Calculated properties

| crystal | space group | functional | remark | largest atom-resolved magnetic moment [μB] | μ0M [T] | energy advantage of parallel spin alignment over the best alternative arrangement [meV per magnetic atom] |
|---|---|---|---|---|---|---|
| Al14NiMgTl2F48 | R3m | r2SCAN meta-GGA | the magnetic order is undecided | 1.74 | 0.03 | 0.0 |
| Nd7Mn9O28 (neodymium manganese oxide) | Pm | r2SCAN+U | 4f moments left out | 3.27 | 0.64 | 4 |